First-principles data

With DD-RSH-CAM, we obtain for the Cl interstitial (Clᵢ) in c-boron nitride (remark: a lower state may be missing; a further charge may be stable; this method missed its lab check) a maximum stable charge state, q_max of 1 e and a lowest thermodynamically stable charge state of -1 e.